* short-circuited Pt/o-Hf0.5Zr0.5O2/Pt heterostructure (polar Pca2_1 phase, all layers (111)-oriented), 6 cation planes thick, ordered alloy, fcc Pt strained to fit the film, abrupt single-domain model, polarization counted from cubic fluorite, with Al in place of all the outermost cations and 1/2 O removed for each outermost cation at its top interface, polarized away from the top interface: RPBE on r2SCAN+rVV10 geometries (remark: not checked against measurements; an electrode reconstructed; an electrode reconstructed in the reference capacitor) change in conduction band offset at the top electrode relative to the stoichiometric interface 0.01 eV
* short-circuited TiN(111)/Al0.67Sc0.33N(0001)/TiN(111) capacitor with a wurtzite film and Ti-terminated electrodes, 8 cation planes thick, ordered alloy with zigzag chains of the rarer cation, rock-salt TiN strained to fit the film, single domain, with 1/3 O added for each outermost cation at its top interface, polarized toward the top interface: LDA on r2SCAN+rVV10 geometries (remark: not checked against measurements; the electrode is strained by up to 5.6%) change in conduction band offset at the top electrode relative to the stoichiometric interface -0.21 eV
* a shorted capacitor of polar (Pca21) Hf0.5Zr0.5O2 (001) between Ta-ended TaN(111) electrodes, 8 cation planes thick, ordered alloy, rock-salt TaN strained to fit the film, abrupt single-domain model, polarization counted from cubic fluorite, with 1/2 O removed for each outermost cation at its top interface, polarized away from the top interface: PBEsol on r2SCAN+rVV10 geometries (remark: not checked against measurements; an electrode reconstructed; an electrode reconstructed in the reference capacitor) change in conduction band offset at the top electrode relative to the stoichiometric interface 0.23 eV
* a shorted capacitor of polar (Pca21) Hf0.5Zr0.5O2 (001) between W(110) electrodes, 8 cation planes thick, ordered alloy, bcc W strained to fit the film, single domain, polarization counted from cubic fluorite, with Ge in place of all the outermost cations at its top interface, polarized toward the top interface: LDA on r2SCAN+rVV10 geometries (remark: not checked against measurements; an interface reacted) change in conduction band offset at the top electrode relative to the stoichiometric interface -0.52 eV